Relaxed structures from a DFT study of the reaction O-H* + SiMe(NMe2)3 → O-SiMe(NMe2)2* + HNMe2 (first ligand exchange) on α-cristobalite SiO2(101) with 4.9 single silanols per nm²

They can include metastable forms, forms that only their symmetry keeps from distorting, and reference structures, such as a clean host or a free molecule. Many lattices were held, and may come from another functional. Learned potentials proposed many of the starting structures, and made any amorphous part.

A slab (7 C, 37 H, 3 N, 64 O and 33 Si atoms), relaxed in r2SCAN+rVV10 with the first 40 atoms held:
144
Lattice="12.8567 0 0 -2.0524 12.6918 0 0 0 27.5" pbc="T T F"
H 7.08 2.814 6
H 3.353 5.987 6
H -0.375 9.16 6
H 8.755 12.333 6
H 1.73 0.184 6.474
H 10.859 3.357 6.474
H 7.132 6.53 6.474
H 3.405 9.703 6.474
O 5.86 1.102 7.332
O 2.133 4.275 7.332
O 11.262 7.448 7.332
O 7.535 10.621 7.332
Si 6.589 2.542 7.355
Si 2.862 5.715 7.355
Si -0.866 8.888 7.355
Si 8.264 12.061 7.355
Si 2.254 0.294 7.843
O 9.266 0.518 7.774
Si 11.383 3.467 7.843
O 5.539 3.691 7.774
Si 7.656 6.64 7.843
O 1.812 6.864 7.774
Si 3.929 9.813 7.843
O 10.942 10.037 7.774
O 0 2.816 7.898
O 9.129 5.989 7.898
O 5.402 9.162 7.898
O 1.675 12.335 7.898
Si 5.232 0.017 8.345
O 2.383 1.84 8.29
Si 1.505 3.19 8.345
O 11.512 5.013 8.29
Si 10.634 6.363 8.345
O 7.785 8.186 8.29
Si 6.907 9.536 8.345
O 4.058 11.358 8.29
O 7.806 2.577 8.414
O 4.078 5.75 8.414
O 0.351 8.923 8.414
O 9.48 12.096 8.414
Si 9.107 1.721 8.854
O 10.408 2.677 8.866
Si 5.378 4.89 8.853
O 6.679 5.848 8.867
Si 1.651 8.064 8.855
O 2.954 9.02 8.868
Si 10.783 11.239 8.857
O -0.774 12.197 8.866
O 5.243 0.676 9.811
O 1.526 3.843 9.819
O 10.65 7.006 9.824
O 6.897 10.162 9.835
O 5.191 4.293 10.344
O 8.93 1.156 10.359
O 1.448 7.487 10.351
O 10.61 10.674 10.365
Si 4.554 0.446 11.244
O 0.013 2.213 11.214
Si 0.823 3.618 11.246
O 9.119 5.407 11.245
O 1.713 11.72 11.234
Si 9.948 6.8 11.256
O 5.407 8.585 11.327
Si 6.216 9.989 11.29
O 3.527 1.66 11.549
O -0.187 4.838 11.561
O 8.963 8.041 11.566
O 5.238 11.237 11.588
Si 9.366 1.411 11.899
Si 5.629 4.542 11.884
Si 1.899 7.715 11.893
Si 11.053 10.918 11.908
O 10.831 0.807 12.213
O 9.493 2.987 12.236
O 7.097 3.942 12.191
O 5.744 6.117 12.199
O 3.359 7.092 12.167
O 2.018 9.285 12.24
O -0.334 10.332 12.22
O -1.705 12.492 12.255
O 5.706 0.495 12.368
Si 12.387 1.184 12.378
O 1.967 3.625 12.393
Si 8.641 4.35 12.385
O 11.093 6.793 12.401
Si 4.904 7.483 12.412
O 7.396 10.005 12.404
Si 1.23 10.683 12.393
Si 3.299 2.761 12.717
Si -0.431 5.935 12.731
Si 8.72 9.139 12.736
O 8.29 0.666 12.845
O 4.561 3.768 12.827
O 0.826 6.947 12.836
O 9.983 10.146 12.848
Si 4.978 12.333 12.766
O -0.175 1.893 13.822
O 1.544 11.362 13.844
O 8.898 5.023 13.852
O 5.115 8.037 13.922
H 0.754 1.867 14.104
O 2.952 1.999 14.119
H 9.824 5.014 14.14
O -0.772 5.167 14.13
O 8.398 8.377 14.141
H 2.481 11.342 14.108
H 3.325 1.115 14.238
H -0.429 4.269 14.226
H 8.708 7.466 14.229
H 6.034 8.191 14.18
O 4.63 11.622 14.154
H 9.543 0.03 14.933
H 5.186 11.598 15.027
H 10.178 1.67 15.11
H 6.949 1.526 15.446
H 11.185 0.286 15.554
C 10.155 0.669 15.571
H 6.571 9.623 15.781
H 7.735 10.884 16.211
H 4.218 9.909 16.316
C 6.751 1.435 16.519
C 6.795 10.417 16.5
N 5.703 11.395 16.507
H 5.712 1.113 16.631
N 9.637 0.714 16.926
H 6.841 2.439 16.946
C 4.467 10.747 16.976
H 3.634 11.454 16.955
Si 8.013 0.291 17.266
H 10.48 2.61 17.367
H 6.93 9.948 17.485
C 10.415 1.591 17.779
H 11.442 1.215 17.885
H 4.573 10.366 18.001
H 9.967 1.655 18.772
N 7.822 0.231 18.967
H 6.05 1.35 19.062
H 7.516 11.782 19.197
C 6.677 0.725 19.698
C 6.646 12.1 19.777
H 4.002 12.595 20.088
H 6.135 11.199 20.152
H 6.993 1.331 20.559
H 7.011 12.657 20.652

A slab (7 C, 37 H, 3 N, 64 O and 33 Si atoms), relaxed in r2SCAN+rVV10 with the first 40 atoms held:
144
Lattice="12.8567 0 0 -2.0524 12.6918 0 0 0 27.5" pbc="T T F"
H 7.08 2.814 6
H 3.353 5.987 6
H -0.375 9.16 6
H 8.755 12.333 6
H 1.73 0.184 6.474
H 10.859 3.357 6.474
H 7.132 6.53 6.474
H 3.405 9.703 6.474
O 5.86 1.102 7.332
O 2.133 4.275 7.332
O 11.262 7.448 7.332
O 7.535 10.621 7.332
Si 6.589 2.542 7.355
Si 2.862 5.715 7.355
Si -0.866 8.888 7.355
Si 8.264 12.061 7.355
Si 2.254 0.294 7.843
O 9.266 0.518 7.774
Si 11.383 3.467 7.843
O 5.539 3.691 7.774
Si 7.656 6.64 7.843
O 1.812 6.864 7.774
Si 3.929 9.813 7.843
O 10.942 10.037 7.774
O 0 2.816 7.898
O 9.129 5.989 7.898
O 5.402 9.162 7.898
O 1.675 12.335 7.898
Si 5.232 0.017 8.345
O 2.383 1.84 8.29
Si 1.505 3.19 8.345
O 11.512 5.013 8.29
Si 10.634 6.363 8.345
O 7.785 8.186 8.29
Si 6.907 9.536 8.345
O 4.058 11.358 8.29
O 7.806 2.577 8.414
O 4.078 5.75 8.414
O 0.351 8.923 8.414
O 9.48 12.096 8.414
Si 5.379 4.891 8.847
Si 9.106 1.72 8.854
O 10.408 2.677 8.864
O 6.679 5.851 8.865
Si 1.652 8.063 8.851
O 2.951 9.022 8.866
Si 10.781 11.238 8.857
O -0.775 12.195 8.866
O 5.233 0.67 9.821
O 1.523 3.831 9.824
O 10.669 7.014 9.819
O 6.886 10.19 9.823
O 5.198 4.289 10.334
O 1.475 7.453 10.339
O 8.92 1.156 10.354
O 10.598 10.667 10.36
O 0.033 2.191 11.244
O 9.164 5.383 11.219
Si 9.974 6.785 11.249
O 1.696 11.739 11.247
Si 4.561 0.454 11.27
Si 0.833 3.601 11.258
O 5.395 8.596 11.276
Si 6.213 9.999 11.277
O 3.559 1.682 11.604
O -0.179 4.823 11.571
O 8.967 8.006 11.561
O 5.243 11.228 11.643
Si 9.366 1.4 11.893
Si 5.664 4.553 11.861
Si 1.922 7.702 11.876
Si 11.05 10.89 11.904
O 10.83 0.776 12.171
O 9.522 2.975 12.234
O 7.127 3.947 12.162
O 5.787 6.135 12.153
O 3.386 7.1 12.195
O 2.033 9.28 12.18
O -0.339 10.287 12.189
O -1.707 12.459 12.267
O 5.707 0.465 12.401
Si 12.38 1.15 12.387
O 1.978 3.626 12.399
Si 8.675 4.339 12.367
O 11.119 6.793 12.394
Si 4.939 7.49 12.37
O 7.405 9.973 12.373
Si 1.219 10.662 12.366
Si -0.409 5.931 12.731
Si 8.719 9.109 12.72
O 8.286 0.687 12.848
Si 3.33 2.807 12.752
O 4.594 3.817 12.825
O 0.853 6.94 12.828
O 9.989 10.104 12.846
Si 4.993 12.323 12.834
O -0.231 1.837 13.849
O 8.918 5.035 13.826
O 1.52 11.266 13.847
O 5.234 8.06 13.873
H 2.457 11.48 13.994
H 9.831 4.995 14.149
O -0.749 5.189 14.143
H 6.18 8.118 14.091
O 8.348 8.347 14.121
H 0.672 1.769 14.192
O 3.002 2.151 14.201
H 8.707 7.458 14.243
O 4.72 11.623 14.233
H -0.394 4.3 14.271
H 8.006 12.432 14.521
H 3.691 1.642 14.647
H 7.09 10.93 14.642
H 5.766 1.166 14.889
H 4.676 9.753 15.057
C 7.515 11.747 15.226
H 4.536 0.132 15.639
C 5.516 0.603 15.793
H 2.456 10.157 15.818
H 8.303 11.328 15.875
H 9.445 1.619 16.004
N 4.56 10.02 16.037
N 6.497 12.407 16.009
Si 4.826 11.991 16.079
H 3.059 8.551 16.282
C 3.187 9.627 16.43
H 6.556 9.537 16.535
H 5.42 1.298 16.629
H 5.402 8.178 16.614
C 9.066 0.868 16.715
C 5.545 9.242 16.819
H 8.283 1.333 17.318
H 9.898 0.604 17.386
H 3.04 9.876 17.48
H 5.394 9.436 17.878
N 4.646 11.987 17.874
H 2.562 12.337 17.907
H 6.64 11.494 18.307
C 3.416 12.265 18.581
C 5.71 11.744 18.82
H 5.518 0.516 19.156
H 3.185 11.47 19.312
H 5.47 10.919 19.515
H 5.904 12.629 19.451

A slab (7 C, 37 H, 3 N, 64 O and 33 Si atoms), relaxed in r2SCAN+rVV10 with the first 40 atoms held:
144
Lattice="12.8567 0 0 -2.0524 12.6918 0 0 0 27.5" pbc="T T F"
H 7.08 2.814 6
H 3.353 5.987 6
H -0.375 9.16 6
H 8.755 12.333 6
H 1.73 0.184 6.474
H 10.859 3.357 6.474
H 7.132 6.53 6.474
H 3.405 9.703 6.474
O 5.86 1.102 7.332
O 2.133 4.275 7.332
O 11.262 7.448 7.332
O 7.535 10.621 7.332
Si 6.589 2.542 7.355
Si 2.862 5.715 7.355
Si -0.866 8.888 7.355
Si 8.264 12.061 7.355
Si 2.254 0.294 7.843
O 9.266 0.518 7.774
Si 11.383 3.467 7.843
O 5.539 3.691 7.774
Si 7.656 6.64 7.843
O 1.812 6.864 7.774
Si 3.929 9.813 7.843
O 10.942 10.037 7.774
O 0 2.816 7.898
O 9.129 5.989 7.898
O 5.402 9.162 7.898
O 1.675 12.335 7.898
Si 5.232 0.017 8.345
O 2.383 1.84 8.29
Si 1.505 3.19 8.345
O 11.512 5.013 8.29
Si 10.634 6.363 8.345
O 7.785 8.186 8.29
Si 6.907 9.536 8.345
O 4.058 11.358 8.29
O 7.806 2.577 8.414
O 4.078 5.75 8.414
O 0.351 8.923 8.414
O 9.48 12.096 8.414
Si 5.379 4.891 8.847
Si 9.106 1.72 8.854
O 10.408 2.676 8.864
O 6.679 5.851 8.865
Si 1.652 8.063 8.852
O 2.952 9.022 8.866
Si 10.78 11.238 8.856
O -0.775 12.194 8.866
O 5.235 0.668 9.822
O 1.524 3.831 9.824
O 10.669 7.013 9.819
O 6.888 10.188 9.823
O 5.197 4.286 10.333
O 1.472 7.457 10.341
O 8.919 1.154 10.354
O 10.592 10.667 10.36
O 0.044 2.181 11.239
O 9.172 5.375 11.219
O 1.707 11.727 11.244
Si 4.567 0.445 11.272
Si 0.838 3.594 11.258
Si 9.977 6.779 11.251
O 5.403 8.588 11.274
Si 6.218 9.993 11.279
O 3.561 1.669 11.612
O -0.177 4.812 11.575
O 8.969 7.997 11.566
O 5.246 11.219 11.648
Si 9.371 1.394 11.891
Si 5.668 4.546 11.859
Si 1.924 7.697 11.879
Si 11.05 10.884 11.902
O 10.836 0.768 12.16
O 9.528 2.968 12.236
O 7.133 3.938 12.152
O 5.793 6.127 12.152
O 3.39 7.094 12.187
O 2.036 9.272 12.196
O -0.338 10.276 12.172
O -1.701 12.452 12.272
O 5.711 0.454 12.406
Si 12.386 1.143 12.383
O 1.986 3.621 12.398
Si 8.68 4.331 12.365
O 11.124 6.788 12.394
Si 4.943 7.481 12.366
O 7.41 9.968 12.375
Si 1.217 10.655 12.363
Si -0.406 5.923 12.733
Si 8.723 9.102 12.724
O 8.294 0.678 12.848
Si 3.334 2.8 12.755
O 4.601 3.807 12.825
O 0.859 6.928 12.83
O 9.994 10.096 12.848
Si 5 12.316 12.838
O -0.229 1.837 13.842
O 8.919 5.027 13.825
O 1.497 11.271 13.844
O 5.234 8.051 13.87
H 2.427 11.505 13.996
O -0.748 5.184 14.147
H 6.179 8.11 14.09
O 8.351 8.345 14.126
H 0.669 1.758 14.195
O 3.005 2.151 14.206
H 9.83 4.983 14.152
O 4.735 11.619 14.24
H -0.39 4.297 14.278
H 8.714 7.459 14.253
H 7.094 10.977 14.628
H 8.014 12.482 14.6
H 3.691 1.638 14.652
H 5.752 1.143 14.889
H 4.658 9.739 15.039
C 7.509 11.763 15.259
H 4.517 0.12 15.651
C 5.501 0.584 15.795
H 2.433 10.132 15.799
H 8.282 11.311 15.903
N 4.536 9.996 16.022
H 9.448 1.586 16.139
Si 4.805 11.967 16.086
N 6.476 12.389 16.052
H 3.038 8.521 16.244
C 3.164 9.596 16.405
H 6.532 9.518 16.526
H 5.412 1.282 16.63
H 5.385 8.151 16.582
C 9.035 0.819 16.813
C 5.521 9.214 16.799
H 8.239 1.274 17.405
H 9.84 0.522 17.505
H 3.013 9.831 17.458
H 5.361 9.394 17.859
N 4.59 11.944 17.878
H 2.508 12.306 17.88
H 6.568 11.418 18.346
C 3.352 12.234 18.566
C 5.632 11.678 18.842
H 5.45 0.488 19.137
H 3.108 11.445 19.297
H 5.365 10.851 19.525
H 5.827 12.555 19.484

A slab (7 C, 37 H, 3 N, 64 O and 33 Si atoms), relaxed in r2SCAN+rVV10 with the first 40 atoms held:
144
Lattice="12.8567 0 0 -2.0524 12.6918 0 0 0 27.5" pbc="T T F"
H 7.08 2.814 6
H 3.353 5.987 6
H -0.375 9.16 6
H 8.755 12.333 6
H 1.73 0.184 6.474
H 10.859 3.357 6.474
H 7.132 6.53 6.474
H 3.405 9.703 6.474
O 5.86 1.102 7.332
O 2.133 4.275 7.332
O 11.262 7.448 7.332
O 7.535 10.621 7.332
Si 6.589 2.542 7.355
Si 2.862 5.715 7.355
Si -0.866 8.888 7.355
Si 8.264 12.061 7.355
Si 2.254 0.294 7.843
O 9.266 0.518 7.774
Si 11.383 3.467 7.843
O 5.539 3.691 7.774
Si 7.656 6.64 7.843
O 1.812 6.864 7.774
Si 3.929 9.813 7.843
O 10.942 10.037 7.774
O 0 2.816 7.898
O 9.129 5.989 7.898
O 5.402 9.162 7.898
O 1.675 12.335 7.898
Si 5.232 0.017 8.345
O 2.383 1.84 8.29
Si 1.505 3.19 8.345
O 11.512 5.013 8.29
Si 10.634 6.363 8.345
O 7.785 8.186 8.29
Si 6.907 9.536 8.345
O 4.058 11.358 8.29
O 7.806 2.577 8.414
O 4.078 5.75 8.414
O 0.351 8.923 8.414
O 9.48 12.096 8.414
Si 9.108 1.721 8.849
O 10.409 2.678 8.866
Si 5.378 4.89 8.854
O 6.679 5.848 8.866
Si 1.651 8.065 8.854
O 2.953 9.022 8.867
Si 10.78 11.239 8.854
O -0.773 12.193 8.867
O 5.257 0.664 9.818
O 1.533 3.832 9.824
O 10.668 7.003 9.824
O 6.872 10.182 9.831
O 8.934 1.145 10.347
O 5.19 4.292 10.344
O 1.458 7.485 10.351
O 10.579 10.67 10.354
O 0.085 2.156 11.231
O 9.174 5.356 11.223
O 1.748 11.677 11.222
Si 4.579 0.409 11.253
Si 0.861 3.579 11.262
Si 9.981 6.76 11.257
O 5.462 8.521 11.284
Si 6.237 9.944 11.3
O 3.543 1.608 11.574
O -0.167 4.779 11.593
O 8.976 7.977 11.58
O 5.225 11.136 11.715
Si 9.406 1.38 11.878
Si 5.661 4.505 11.881
Si 1.931 7.685 11.889
Si 11.063 10.868 11.889
O 7.136 3.899 12.14
O 3.398 7.065 12.137
O -0.319 10.256 12.112
O 10.87 0.758 12.152
O 9.541 2.949 12.239
O 5.777 6.073 12.232
O 2.053 9.251 12.267
O -1.67 12.431 12.28
O 5.731 0.449 12.38
Si 12.421 1.127 12.379
O 2.017 3.601 12.396
Si 8.678 4.308 12.364
O 11.131 6.76 12.397
Si 4.944 7.449 12.393
O 7.439 9.962 12.382
Si 1.227 10.634 12.355
Si 3.336 2.722 12.734
Si -0.399 5.9 12.743
Si 8.745 9.085 12.741
O 8.336 0.633 12.822
O 4.611 3.713 12.829
O 0.865 6.903 12.825
O 10.023 10.076 12.843
Si 5.012 12.319 12.807
O -0.197 1.828 13.835
O 8.907 4.992 13.83
O 1.448 11.329 13.818
O 5.154 8.06 13.879
O 2.994 1.973 14.143
H 3.314 1.066 14.237
H 0.714 1.789 14.165
H 9.817 4.955 14.16
O -0.74 5.169 14.159
H 6.069 8.181 14.17
O 8.399 8.344 14.15
H 2.322 11.186 14.208
H -0.386 4.28 14.292
H 8.723 7.442 14.27
O 4.748 11.751 14.291
H 8.204 11.322 14.704
H 6.935 2.061 14.913
H 2.695 7.092 14.893
H 10.304 1.079 15.056
H 1.859 8.581 15.403
H 6.968 10.354 15.532
C 7.634 11.215 15.64
H 5.474 1.458 15.689
C 6.566 1.473 15.76
C 2.408 7.705 15.764
Si 5.184 12.429 15.77
N 6.877 12.417 15.93
C 9.759 0.91 15.997
H 4.106 8.766 16.021
H 4.701 6.38 16.1
H 9.158 1.797 16.206
H 2.52 11.814 16.191
H 1.721 7.11 16.375
H 8.351 10.988 16.441
N 3.542 8.124 16.571
H 6.815 2.012 16.678
H 10.509 0.816 16.796
N 4.454 11.426 16.943
C 4.369 6.993 16.957
C 3.006 11.385 17.072
H 2.656 10.353 17.195
H 5.253 7.345 17.495
H 3.803 6.342 17.632
H 2.664 11.97 17.941
H 6.204 10.994 18.016
C 5.121 10.938 18.136
H 4.836 9.896 18.329
H 4.847 11.528 19.024

A slab (7 C, 37 H, 3 N, 64 O and 33 Si atoms), relaxed in r2SCAN+rVV10 with the first 40 atoms held:
144
Lattice="12.8567 0 0 -2.0524 12.6918 0 0 0 27.5" pbc="T T F"
H 7.08 2.814 6
H 3.353 5.987 6
H -0.375 9.16 6
H 8.755 12.333 6
H 1.73 0.184 6.474
H 10.859 3.357 6.474
H 7.132 6.53 6.474
H 3.405 9.703 6.474
O 5.86 1.102 7.332
O 2.133 4.275 7.332
O 11.262 7.448 7.332
O 7.535 10.621 7.332
Si 6.589 2.542 7.355
Si 2.862 5.715 7.355
Si -0.866 8.888 7.355
Si 8.264 12.061 7.355
Si 2.254 0.294 7.843
O 9.266 0.518 7.774
Si 11.383 3.467 7.843
O 5.539 3.691 7.774
Si 7.656 6.64 7.843
O 1.812 6.864 7.774
Si 3.929 9.813 7.843
O 10.942 10.037 7.774
O 0 2.816 7.898
O 9.129 5.989 7.898
O 5.402 9.162 7.898
O 1.675 12.335 7.898
Si 5.232 0.017 8.345
O 2.383 1.84 8.29
Si 1.505 3.19 8.345
O 11.512 5.013 8.29
Si 10.634 6.363 8.345
O 7.785 8.186 8.29
Si 6.907 9.536 8.345
O 4.058 11.358 8.29
O 7.806 2.577 8.414
O 4.078 5.75 8.414
O 0.351 8.923 8.414
O 9.48 12.096 8.414
Si 9.108 1.721 8.852
O 10.409 2.678 8.865
Si 5.378 4.891 8.854
O 6.68 5.847 8.866
Si 1.65 8.067 8.857
O 2.955 9.02 8.867
Si 10.776 11.238 8.851
O -0.773 12.19 8.868
O 5.252 0.641 9.831
O 1.533 3.829 9.826
O 10.667 7.01 9.82
O 6.923 10.17 9.829
O 5.188 4.303 10.348
O 10.541 10.669 10.344
O 8.934 1.157 10.354
O 1.448 7.519 10.366
O 0.102 2.144 11.244
O 9.185 5.347 11.209
Si 4.59 0.4 11.278
Si 0.869 3.572 11.268
Si 9.981 6.758 11.252
O 5.454 8.533 11.261
Si 6.252 9.945 11.277
O 1.732 11.683 11.268
O 3.573 1.615 11.598
O -0.164 4.769 11.601
O 8.963 7.965 11.582
O 5.259 11.176 11.599
Si 9.408 1.384 11.887
Si 5.66 4.526 11.884
Si 1.916 7.698 11.909
Si 11.041 10.851 11.872
O -0.344 10.214 12.039
O 7.136 3.923 12.139
O 3.387 7.082 12.132
O 10.874 0.764 12.153
O 5.768 6.095 12.236
O 9.533 2.952 12.258
O 2.02 9.256 12.347
O -1.673 12.41 12.276
O 5.749 0.426 12.402
Si 12.429 1.113 12.386
O 2.027 3.603 12.4
Si 8.68 4.318 12.362
O 11.135 6.758 12.387
Si 4.932 7.472 12.378
O 7.417 9.94 12.402
Si 1.177 10.634 12.374
Si 3.348 2.735 12.749
Si -0.403 5.893 12.745
Si 8.735 9.067 12.749
O 8.342 0.629 12.833
O 4.617 3.734 12.838
O 0.866 6.891 12.843
O 10.005 10.069 12.84
Si 5.043 12.286 12.762
O -0.189 1.8 13.847
O 8.905 5.03 13.816
O 1.311 11.378 13.822
O 5.113 8.108 13.858
H 6.006 8.366 14.123
H 0.723 1.766 14.173
O 3.008 1.998 14.164
H 9.813 4.998 14.155
O -0.759 5.169 14.162
H 8.627 7.377 14.223
O 8.422 8.32 14.16
O 4.852 11.555 14.172
H 3.367 1.109 14.283
H -0.4 4.285 14.309
H 1.778 10.906 14.52
H 3.344 9.726 15.025
H 4.339 5.604 15.106
H 8.343 11.086 15.096
H 10.12 0.852 15.251
H 6.467 1.57 15.477
H 6.698 6.081 15.471
Si 5.147 11.889 15.768
H 7.199 10.04 15.966
C 7.731 10.993 16.006
H 5.177 0.54 16.089
C 3.332 9.857 16.11
N 6.795 12.096 16.131
C 6.25 0.748 16.168
C 9.511 0.693 16.154
H 8.787 1.506 16.222
C 4.139 5.893 16.154
H 3.129 6.309 16.207
H 5 7.715 16.165
H 2.435 10.431 16.423
C 6.464 6.375 16.511
H 3.223 8.863 16.557
N 4.572 10.47 16.554
N 5.1 6.848 16.683
H 4.159 4.981 16.758
H 7.168 7.152 16.821
H 8.418 10.965 16.863
H 10.183 0.766 17.021
H 6.63 5.496 17.142
H 6.437 1.103 17.185
C 4.767 10.344 17.993
H 4.801 9.285 18.274
H 5.712 10.809 18.282
H 3.959 10.823 18.571

A slab (7 C, 37 H, 3 N, 64 O and 33 Si atoms), relaxed in r2SCAN+rVV10 with the first 40 atoms held:
144
Lattice="12.8567 0 0 -2.0524 12.6918 0 0 0 27.5" pbc="T T F"
H 7.08 2.814 6
H 3.353 5.987 6
H -0.375 9.16 6
H 8.755 12.333 6
H 1.73 0.184 6.474
H 10.859 3.357 6.474
H 7.132 6.53 6.474
H 3.405 9.703 6.474
O 5.86 1.102 7.332
O 2.133 4.275 7.332
O 11.262 7.448 7.332
O 7.535 10.621 7.332
Si 6.589 2.542 7.355
Si 2.862 5.715 7.355
Si -0.866 8.888 7.355
Si 8.264 12.061 7.355
Si 2.254 0.295 7.843
O 9.267 0.518 7.773
Si 11.383 3.467 7.843
O 5.539 3.691 7.773
Si 7.656 6.64 7.843
O 1.812 6.864 7.773
Si 3.929 9.813 7.843
O 10.941 10.037 7.773
O 0 2.816 7.898
O 9.129 5.989 7.898
O 5.402 9.162 7.898
O 1.675 12.335 7.898
Si 5.232 0.017 8.345
O 2.383 1.84 8.29
Si 1.505 3.19 8.345
O 11.512 5.013 8.29
Si 10.634 6.363 8.345
O 7.785 8.186 8.29
Si 6.907 9.536 8.345
O 4.058 11.358 8.29
O 7.806 2.577 8.414
O 4.078 5.75 8.414
O 0.351 8.923 8.414
O 9.481 12.096 8.414
Si 10.775 11.238 8.848
Si 9.107 1.72 8.852
O 10.408 2.676 8.863
Si 5.377 4.891 8.856
O 6.681 5.847 8.865
Si 1.651 8.067 8.857
O 2.956 9.019 8.866
O -0.773 12.187 8.867
O 5.271 0.626 9.838
O 1.535 3.828 9.826
O 10.668 7.006 9.822
O 6.927 10.173 9.825
O 10.515 10.665 10.334
O 8.923 1.154 10.353
O 5.18 4.324 10.359
O 1.458 7.513 10.367
O 0.093 2.138 11.223
O 9.184 5.338 11.207
O 5.46 8.51 11.232
Si 4.605 0.382 11.285
Si 0.869 3.561 11.266
Si 9.983 6.747 11.253
Si 6.252 9.927 11.264
O 1.728 11.68 11.264
O 3.599 1.613 11.58
O -0.158 4.762 11.604
O 8.966 7.955 11.586
O 5.244 11.138 11.605
Si 9.391 1.374 11.889
Si 5.643 4.528 11.899
Si 1.906 7.72 11.912
Si 11.028 10.848 11.856
O -0.363 10.198 12.001
O 10.863 0.763 12.142
O 7.123 3.933 12.142
O 3.384 7.124 12.167
O 9.509 2.942 12.267
O 5.747 6.095 12.285
O 1.991 9.273 12.341
O -1.687 12.407 12.263
O 5.751 0.389 12.426
Si 12.417 1.111 12.369
O 2.024 3.573 12.4
Si 8.67 4.316 12.364
O 11.134 6.744 12.39
Si 4.936 7.486 12.383
O 7.411 9.928 12.394
Si 1.146 10.657 12.384
Si 3.349 2.705 12.748
Si -0.398 5.885 12.747
Si 8.731 9.064 12.744
O 8.332 0.603 12.827
O 4.6 3.73 12.849
O 0.864 6.893 12.841
O 9.994 10.071 12.836
Si 5.046 12.248 12.777
O -0.196 1.809 13.825
O 8.901 5.038 13.813
O 5.178 8.192 13.838
O 1.248 11.41 13.805
H 0.718 1.769 14.149
O 3.016 1.932 14.145
H 3.295 1.005 14.2
H 9.805 4.986 14.157
O -0.736 5.155 14.167
H 8.691 7.396 14.235
H 6.092 8.18 14.158
O 8.398 8.314 14.155
H 4.94 10.561 14.225
O 4.904 11.525 14.219
H -0.414 4.251 14.279
H -0.751 9.024 14.359
H 1.243 10.859 14.665
H 3.089 9.31 14.948
H -1.456 11.416 14.959
H 1.778 8.16 15.236
H -0.66 7.621 15.429
C -0.967 8.67 15.371
H 10.803 8.71 15.495
C 2.366 8.962 15.691
H 1.241 0.16 15.772
C -1.452 11.963 15.904
H 2.978 11.552 16.007
N 1.491 10.063 16.103
H 10.383 12.319 16.091
H 2.929 8.54 16.535
Si -0.118 9.667 16.696
C 2.247 11.156 16.722
N -0.983 11.12 16.985
H 1.564 11.961 17.005
H 2.796 10.835 17.618
H 10.804 8.248 18.002
N -0.018 8.751 18.142
H 1.652 0 18.293
C -1.018 11.778 18.274
H 10.813 12.075 18.533
H 2.005 9.099 18.569
C -1.222 8.178 18.709
H -1.076 7.116 18.954
C 1.113 8.684 19.038
H -0.651 11.105 19.051
H 1.333 7.644 19.316
H 11.33 8.694 19.633
H 0.935 9.24 19.974
